With r2SCAN meta-GGA, we obtain for Sn5SSe3Te (space group R3m) (uniaxial strain ε = -0.75% along [0001]) a length of lattice vector a of 4.248 Å, a c lattice constant of 53.44 Å, a mass density of 5.907 g/cm3, an average distance from each atom to its closest neighbor of 3.009 Å, a shortest Se nearest-neighbour distance of 3.015 Å and a longest Se bond length in the first coordination shell of 3.025 Å. Calculations on HInSe2 (space group R3m) with MACE-MPA-0 (machine-learned potential) yield a single-crystal elastic constant C11 of 48.92 GPa, a single-crystal elastic constant C12 of 35.73 GPa, a single-crystal elastic constant C13 of 6.10 GPa, a single-crystal elastic constant C33 of 43.63 GPa and a single-crystal elastic constant C44 of -1.45 GPa. With r2SCAN meta-GGA, we obtain for CaCu3B2 (space group P6/mmm) a ΔHf of 0.1 eV/atom. Calculations on ordered Nb0.5Ta0.5Ru2 (space group Amm2) with GGA-PBEsol yield a DOS near EF (about ±0.4 eV) of 0.841 states/eV per atom and a max. Γ phonon freq. (computed cell) of 278.0 cm⁻¹. Calculations on indium phosphide (InP) (space group Cmc2_1) with GGA-PBEsol yield a max. Γ phonon freq. (computed cell) of 326.5 cm⁻¹. Calculations on La2PtSn3 (space group Imm2) with GGA-PBEsol (remark: without LO-TO splitting) yield a maximum zone-center phonon frequency (no LO-TO splitting) of 222 cm⁻¹. With PET-OMAD-S (machine-learned potential), we obtain for Ba2AuSb (space group R-3m) a ΔHf of -0.9 eV/atom. Calculations on KF3 (space group R-3m) with HSE06 hybrid DFT yield a cell volume per atom of 15 Å^3/atom. With HSE06 hybrid DFT, we obtain for Ag2ZnSnS2Se2 (space group Fmm2) a ΔHf of -0.5 eV/atom. With HSE06 hybrid DFT, we obtain for CuCdGaS3 (space group Cm) a computed direct band gap of 1.412 eV. With MACE-MPA-0+D3(BJ) (machine-learned potential), we obtain for ordered InSe0.75S0.25 (space group R3m) (remark: without LO-TO splitting) a maximum zone-center phonon frequency (no LO-TO splitting) of 266 cm⁻¹. With r2SCAN meta-GGA, we obtain for MgAg2Cu (space group I4/mmm) (+2.4% biaxial strain in the (110) plane, other dimensions held) a DOS near EF (about ±0.2 eV) of 0.290 states/eV per atom, an average electron speed at the Fermi level of 12.71 10⁵ m/s, an energy difference ΔE with respect to the unstrained lattice of 11.21 meV per atom and a mean in-plane stress (negative in compression) of 4.406 GPa. Calculations on K3NaMoWO8 (space group P3m1) with SCAN0 yield a computed direct band gap of 7.400 eV. Calculations on Ag2TeI4 (space group I4/m) (-0.8% biaxial strain in the (100) plane) with SOGGA11-X yield a computed direct band gap of 4.048 eV. With PET-OMAD-S (machine-learned potential), we obtain for HfRu2TiO8 (space group Cmmm) (remark: without LO-TO splitting) a maximum zone-center phonon frequency (no LO-TO splitting) of 806 cm⁻¹. Calculations on In5GaP4Sb2 (space group P3m1) with GGA-PBEsol (remark: without LO-TO splitting) yield a maximum zone-center phonon frequency (no LO-TO splitting) of 335 cm⁻¹. Calculations on Hf3C (space group Immm) with r2SCAN meta-GGA yield a cell volume per atom of 18 Å^3/atom. Calculations on beta-mercury sulfide (space group F-43m) (uniaxial strain ε = +1% along [001]) with PET-MAD-S 1.6+D3(BJ) (machine-learned potential) yield a min. optical phonon freq. at Γ (imag. as negative) of 155.6 cm⁻¹. With r2SCAN meta-GGA, we obtain for PdAg8 (space group I4/mmm) a DOS near EF (about ±0.2 eV) of 0.246 states/eV per atom. With GGA-PBEsol, we obtain for zinc-blende indium nitride (under biaxial strain of +1.6% in the (001) plane) an energy difference ΔE with respect to the unstrained lattice of 2.824 meV per atom and a mean in-plane stress (negative in compression) of 1.954 GPa. Calculations on BeHgMg2Se4 (space group R3m) (keeping the BeHgMg2S4 lattice) with r2SCAN meta-GGA yield an average distance from each atom to its closest neighbor of 2.338 Å and a mean first-shell distance ⟨R⟩ for the Se site of 2.407 Å. Calculations on In2Ga3As4P (space group Cm) with MACE-MPA-0 (machine-learned potential) yield a longitudinal wave speed cL in a polycrystal of 4.369 km/s, an isotropic aggregate VS of 2.341 km/s and a Debye temperature derived from elastic moduli of 264.6 K. With HISS, we obtain for ordered Hf0.5Ti0.5N (space group P-3m1) a DOS near EF (about ±0.2 eV) of 0.256 states/eV per atom. With MACE-MPA-0 (machine-learned potential), we obtain for Nb4Mo3Pt (space group Pmmm) (under biaxial strain of +1.5% in the (001) plane) an energy difference ΔE with respect to the unstrained lattice of 7.841 meV per atom and a mean in-plane stress (negative in compression) of 4.802 GPa.